Simulation summary

Within PBEsol, In3Ga2AlP6 (space group Cm) is found to have a formation energy of -0.31 eV/atom.
Within PBEsol, CoVAsO6 (space group Cc) is found to have a formation energy of -1.53 eV/atom.
Within PBE, CSiO4 (space group F-43m) (remark: doubtful: it includes the strain energy of another functional's geometry) is found to have a formation energy of -1.63 eV/atom.
Within WC, KBa3Ru2O9 (space group P6_3/mmc) (remark: doubtful: it includes the strain energy of another functional's geometry) is found to have a formation energy of -1.99 eV/atom.
Na6SbBi (space group P-6m2) was studied in PBEsol, where its formation energy equals -0.40 eV/atom.
Within LDA, Pb2TiSnO6 (space group P4/mmm) is found to have a formation energy of -2.19 eV/atom.
InGaTe3 (space group C2/m) was studied in r2SCAN+D4 (remark: doubtful: it includes the strain energy of another functional's geometry), where its formation energy equals -0.24 eV/atom.
LiAlPF (space group P6_3mc) was studied in PET-MAD-S 1.6 (machine-learned potential), where its formation energy equals -1.37 eV/atom.